Computed values

Formula; System; Functional; Remark; Result
reaction Al(N(CH3)2)(Me-amd)* → Al(N(CH3)2)* + Me-amd* on Al/Cu-terminated η2-CuAl(001) (axes b < c < a); Me-amd: N,N'-dimethylacetamidinate; optB88-vdW//rev-vdW-DF2; this method puts whole depositions too far uphill; ΔE of reaction with adsorbates at infinite separation -0.20 eV
aqueous-phase attack of the H2PO4⁻ ion that cleaves the Si–N bond of Si(NH2)2(OH)-N(SiH3)2 (a cluster representing silicon nitride); plus 3 explicit H2O, etchant conc. 1 M, proceeding associatively; LC-ωPBE-D3(BJ)/SMD//B3LYP-D4; "this method missed its lab check; the change with temperature is unreliable; ωB97M-V's Si-N barriers are far below those from measured etch rates"; "log₁₀(k_TST/s⁻¹) per bond (80 °C, [etchant] = 1 M) 7.0; log₁₀(k_TST/s⁻¹) per bond (160 °C, [etchant] = 1 M) 6.1"